First-principles data

According to r2SCAN, Co3Rh5 [P63/mmc, No. 194] has a density of 11.22 g/cm³, an energy above competing phases of 68 meV/atom, a cohesive energy of 5.12 eV/atom and a states at Fermi level of 0.93 per eV per atom.
According to r2SCAN, CaMnHf2Se6 [C2, No. 5] has a density of 5.86 g/cm³, an energy above competing phases of 30 meV/atom and a cohesive energy of 4.88 eV/atom.
According to r2SCAN+U, CoPdZrO6 [P312, No. 149] has a density of 6.09 g/cm³ and an energy above competing phases of 112 meV/atom.
At the r2SCAN level, LaMg2H7 [P41212, No. 92] shows a density of 3.38 g/cm³, an energy above competing phases of 0 meV/atom and a cohesive energy of 2.80 eV/atom. Measurements on LaMg2H7 (P41212) find a density of 3.349 g/cm³.
At the r2SCAN+rVV10 level, YMg2O2(PO4) [P-1, No. 2] shows a density of 3.70 g/cm³, an energy above competing phases of 75 meV/atom and a cohesive energy of 6.01 eV/atom.
At the r2SCAN level, LiTmO2 [I41/amd, No. 141] shows a density of 7.19 g/cm³ and an energy above competing phases of 9 meV/atom.
According to r2SCAN+rVV10, FePdSnGeS4 [P21] has a density of 5.68 g/cm³, an energy above competing phases of 58 meV/atom and a cohesive energy of 4.13 eV/atom.
At the r2SCAN level, PdCuC [P1] shows a density of 8.42 g/cm³, an energy above competing phases of 43 meV/atom, a cohesive energy of 5.24 eV/atom and a states at Fermi level of 0.35 per eV per atom.
According to r2SCAN, Mn2Ga6P [R-3m, No. 166] has a density of 5.52 g/cm³, an energy above competing phases of 266 meV/atom, a cohesive energy of 2.97 eV/atom and a states at Fermi level of 0.16 per eV per atom.
At the r2SCAN level, Pt3AlO2 [R-3m, No. 166] shows a density of 14.67 g/cm³, a cohesive energy of 5.69 eV/atom and a states at Fermi level of 0.717 per eV per atom.
According to r2SCAN, Be9BO9N [Cm, No. 8] has a density of 3.07 g/cm³, an energy above competing phases of 59 meV/atom and a cohesive energy of 6.30 eV/atom.
According to r2SCAN, Au2Al3Si5 [P21/m, No. 11] has a density of 5.29 g/cm³, an energy above competing phases of 61 meV/atom, a cohesive energy of 4.26 eV/atom and a states at Fermi level of 0.28 per eV per atom.
According to PBEsol, Sr5La3Ga2V6O24 [Cm, No. 8] has a density of 6.16 g/cm³, an energy above competing phases of 27 meV/atom and a states at Fermi level of 0.32 per eV per atom.
According to r2SCAN+rVV10, MgGaAlSnAs4 [I-4, No. 82] has a density of 4.51 g/cm³, an energy above competing phases of 16 meV/atom and a cohesive energy of 3.48 eV/atom.
At the r2SCAN+rVV10 level, MnCo2As2 [P21/m, No. 11] shows a density of 7.86 g/cm³, a cohesive energy of 4.07 eV/atom and a states at Fermi level of 0.427 per eV per atom.
According to r2SCAN, rock-salt CrN [Fm-3m, No. 225] (no spin) has a density of 6.71 g/cm³, a cohesive energy of 4.35 eV/atom and a states at Fermi level of 1.749 per eV per atom. Experimentally, CrN (B1, Fm-3m) has a density of 6.1 g/cm³ (X-ray density). Experimentally, CrN (rock-salt, Fm-3m) has a cohesive energy of 5.15 eV per atom.